First-principles data

bare Ru(0001), reaction Hf(NMe2)4 → C8H23HfN4* + H* (by C-H scission; Hf(NMe2)4 = tetrakis(dimethylamido)hafnium) at a full inhibitor layer of (dimethylamino)dimethyl(octyl)silane (bound by SiMe2(nOct)(NMe2) → SiC12H28N* + ½ H2; 1.9 per nm²), less one molecule per cell,, 1.57 nm² cell, gas at 10 Pa; transition-state theory on optB88-vdW//r2SCAN+rVV10 (remark: not checked against measurements; an unconfirmed saddle; assumes that the H is carried off; the inhibitors move aside, over an unknown barrier; the reference layer relaxed to a lower form; with estimated vibrations); log10 of net reaction events per site per second at 150 °C, disregarding competing reactions: 0.4; log10 of net reaction events per site per second at 250 °C, disregarding competing reactions: -1.0; log10 of net reaction events per site per second at 350 °C, disregarding competing reactions: -1.8
bare TiN(100), tricarbonyl(trimethylenemethane)ruthenium adsorbed on a full inhibitor layer of phenol (bound by phenol → C6H5O* + ½ H2; 5.6 per nm²), less one molecule per cell,, 1.78 nm² cell; r2SCAN+rVV10; nearest-neighbor distance from the molecule's C to inhibitor H: 2.76 Å; height of the precursor Ru atom above the topmost heavy atom of the undisturbed layer: 3.8 Å; net QTAIM (Bader) charge of the adsorbed species: -0.02 e
bare (110) face of tungsten, reaction C11H26NSi* + H2O → C11H27NSi + OH* at a full inhibitor layer of (dimethylamino)dimethyl(octyl)silane (bound by SiMe2(nOct)(NMe2) → SiC11H26N* + CH3*; 1.3 per nm²), 1.48 nm² periodic slab, gas held at 10 Pa; transition-state theory on r2SCAN+rVV10 (remark: this method missed its lab check on layers' densities and losses; crowded by its periodic images; its electronic state is in doubt; the adsorbed product is no minimum; the loss may only thin the layer; the products lie above the transition state; with estimated vibrations); log10 of net reaction events per site per second at 150 °C, disregarding competing reactions: -23.9; log10 of net reaction events per site per second at 250 °C, disregarding competing reactions: -15.2; log10 of net reaction events per site per second at 350 °C, disregarding competing reactions: -9.4; log10 of net reaction events per site per second at 450 °C, disregarding competing reactions: -5.1
amorphous SiO2 with 4.1 OH/nm², reaction O-H* + GaCl3 → O-GaCl2* + HCl at a full inhibitor layer of (dimethylamino)trimethylsilane (bound by SiMe3(NMe2) + H* → SiC3H9* + C2H7N; 2.8 per nm²), less one molecule per cell,, 1.45 nm² periodic slab, gas held at 10 Pa; transition-state theory on rev-vdW-DF2//r2SCAN+rVV10 (remark: not checked against measurements; one patch of a glass that a learned potential made; the slab has a lower form; with estimated vibrations); log10 of net reaction events per site per second at 150 °C, disregarding competing reactions: 0.1; log10 of net reaction events per site per second at 250 °C, disregarding competing reactions: -0.1; log10 of net reaction events per site per second at 350 °C, disregarding competing reactions: -0.2
amino-functionalized HfO2(001) (monoclinic phase, μ-NH2 coverage 3.8/nm², μ-OH coverage 3.8/nm²), reaction N-H* + Hf(NMe2)4 → N-Hf(NMe2)3* + HNMe2 (Hf(NMe2)4 = tetrakis(dimethylamido)hafnium), surface cell area 1.06 nm²; ωB97M-V//r2SCAN+rVV10 (remark: r2SCAN+rVV10 missed its lab check on barriers; the slab has a lower form); apparent activation energy relative to the separated reactants: -1.06 eV
bare (111) face of copper, reaction HfCp(NMe2)3 → C11H22HfN3* + H* (by C-H scission; HfCp(NMe2)3 = (cyclopentadienyl)tris(dimethylamido)hafnium) at a full inhibitor layer of thiophene (bound by thiophene → C4H3S* + ½ H2; 4.7 per nm²), less one molecule per cell,, 1.48 nm² periodic slab, gas held at 10 Pa; transition-state theory on rev-vdW-DF2//r2SCAN+rVV10 (remark: not checked against measurements; with estimated vibrations); activation energy of the reaction from the adsorbed state, from the local Arrhenius slope at 250 °C: 0.81 eV; log k (base 10, k in s⁻¹) for the surface reaction from the adsorbed state at 250 °C: 4.9; log10 of the reactive uptake coefficient at 250 °C: -9.4